Calculated properties

AgIn$_{6}$Ni$_{4}$Pd [P2/m] | BEEF-vdW | calculated electronic band gap: 0.00 eV
Au12In3Sn [P4/mmm] | DFT (r2SCAN) | electronic density of states near the Fermi level (within about 0.4 eV): 0.320 states/eV per atom
SnTiS3Te [P3m1] | r2SCAN+rVV10 | electronic density of states near the Fermi level (within about 0.2 eV): 0.514 states/eV per atom
Ni$_{2}$PdTa$_{3}$ [P4/mmm] | RPA@r2SCAN | E$_{f}$: -0.18 eV atom⁻¹
Co$_{3}$Ir [Imm2] | PET-OMat-S (machine-learned potential) | average volume per atom: 11.9 Å³ per atom
Pd3TeSSe4 [P3m1], +1% biaxial strain in the (0001) plane | DFT (LDA) | calculated electronic band gap: 0.00 eV
Aurivillius-phase BaBi$_{2}$O$_{9}$Ta$_{2}$ [I4/mmm] | DFT (r2SCAN) | median optical transition energy: 6.848 eV
Co$_{3}$Cu$_{4}$Ti$_{3}$ [P3m1] | DFT (r2SCAN) | magnetic moment per atom: 0.54 Bohr magnetons per atom